First-principles data

According to hybrid DFT (HSE06), lead at the gallium position in tetragonal GaAlSb2 in P-4m2, no. 115 (ordered structure, atoms exchanged with the bulk elements) (remark: not checked against measurements) has a formation energy with the Fermi level at midgap of 1.28 eV, a most stable charge state with the Fermi level at midgap of 1 e and an E_form at the VBM (q = +1) of 0.74 eV.
At the hybrid DFT (HSE06) level, potassium at the gallium position in α-Ga2O3 in R-3c, no. 167 (chemical potentials referenced to the elemental phases) (remark: not checked against measurements) shows a formation energy with the Fermi level at midgap of 6.55 eV, a most stable charge state with the Fermi level at midgap of -2 e, an E_form at the VBM (q = +1) of 6.63 eV, an E_form at the VBM (q = 0) of 7.73 eV, an E_form at the VBM (q = -1) of 9.23 eV and an E_form at the VBM (q = -2) of 11.19 eV.
According to r²SCAN with HSE06 band edges, iron at the dysprosium position in cubic Dy2O3 in Ia-3, no. 206 (site 8a, first shell 6 × O at 2.28 Å on average, μ_i = μ_i(elemental)) (remark: the guest's 4f shell is frozen; not checked against measurements) has a formation energy with the Fermi level at midgap of 6.36 eV and a most stable charge state with the Fermi level at midgap of 0.00 e.
According to rev-vdW-DF2 with HSE06 band edges, phosphorus at the cadmium position in cubic Mg3CdTe4 in P-43m, no. 215 (ordered structure, atoms exchanged with the bulk elements) (remark: not checked against measurements) has a formation energy with the Fermi level at midgap of 2.62 eV and a most stable charge state with the Fermi level at midgap of 1 e.